r2SCAN predicts that Pd15OsSe32 (P-1) has an incompressibility of 57 GPa. r2SCAN predicts that cubic Fe$_{7}$Au (Im$\bar{3}$m, #229) has an incompressibility of 173 GPa. r2SCAN gives orthorhombic KV$_{3}$O$_{7}$ (Pmmn, #59) an incompressibility of 36 GPa. r2SCAN predicts that Y3TlN (Pm-3m) has an incompressibility of 93 GPa. PBEsol gives cubic Ti$_{8}$CN$_{7}$ (Fm$\bar{3}$m, #225) an incompressibility of 298 GPa. r2SCAN+U gives triclinic ordered CaLaFeSn$_{0.875}$Ge$_{0.125}$O$_{6}$ (P1, #1) an incompressibility of 172 GPa. r2SCAN+U predicts that monoclinic MgNb$_{8}$Mo$_{7}$O$_{32}$ (Cm, #8) has an incompressibility of 184 GPa. r2SCAN predicts that orthorhombic Mg$_{3}$Ni$_{4}$Si$_{4}$ (Immm, #71) has an incompressibility of 130 GPa. r2SCAN gives tetragonal LaRh$_{2}$Ge$_{2}$ (I4/mmm, #139) an incompressibility of 125 GPa. r2SCAN predicts that cubic Cu$_{7}$MgSb$_{8}$F$_{48}$ (Fm$\bar{3}$m, #225) has an incompressibility of 67 GPa. r2SCAN predicts that Ba3Lu2O7 (I4/mmm) has an incompressibility of 102 GPa. r2SCAN gives LiEu4B3N6 (Im-3m) an incompressibility of 82 GPa. r2SCAN+rVV10 predicts that trigonal CaSnTeO$_{6}$ (P312, #149) has an incompressibility of 112 GPa. r2SCAN+rVV10 predicts that YInTe2 (R-3m) has an incompressibility of 33 GPa. r2SCAN predicts that monoclinic Hf$_{2}$Ti$_{3}$Ge$_{4}$ (P2$_{1}$/c, #14) has an incompressibility of 145 GPa. r2SCAN+rVV10 gives tetragonal CaCd$_{2}$ZnTe$_{4}$ (I$\bar{4}$, #82) an incompressibility of 40 GPa.